First-principles data

chalcopyrite GeSb₂Zn, neutral Zn vacancy (V_Zn), 32-atom cell
functional: DFT-r2SCAN
mean outward shift of the defect site's first shell of neighbours: -0.268 Å
largest shift of a host atom: 0.278 Å